Calculated properties

Au3ScO6 (P-1), temperature: 900, bands: hse06, carriers: electrons, doping: 19 by r²SCAN's bands fitted to HSE06's (with spin-orbit coupling) -> Eg of the adopted band structure in HSE06 with spin-orbit interaction 2.52 eV